Simulation summary

Crystal  Functional  Remark  Energy change of the surface reaction, each species adsorbed on its own [eV]
H2* + O* → OH* + H* on Ru(10-15)  RPBE//rev-vdW-DF2  not checked against measurements  -0.30
CH2C(O)CHCHCH* + O* → CH2C(O)CHCCH* + OH* on Mo(110)  RPBE//rev-vdW-DF2  not checked against measurements  0.64